Simulation summary

We ran RPBE on a Ga DB backed by three As atoms near the In0.5Ga0.5As(110)/Al2O3 interface (1.2 Å into the In0.5Ga0.5As from interface 1, the upper (110) face of In0.5Ga0.5As against Al2O3, total charge 0, reaction: Ga• + H2 → Ga-H + H) (remark: one path at one site in one model; the released atom ends up bonded, not free; not checked against measurements) and found that its energy of the initial state with respect to the neutral dangling bond plus free H2 is 0.51 eV. When an N dangling bond (backed by three Ga) near the interface of HfO2 on GaN(0001) (1.2 Å into the GaN from interface 2, the N face, (000-1), of GaN against HfO2, total charge 0, reaction: N• + H2 → N-H + H) is calculated with HSE06 (remark: one path at one site in one model; the released atom ends up bonded, not free; not checked against measurements), the energy of the initial state with respect to the neutral dangling bond plus free H2 is 0.99 eV and the relative energy of the transition state (zero: separated neutral dangling bond and H2 gas molecule) is 1.21 eV.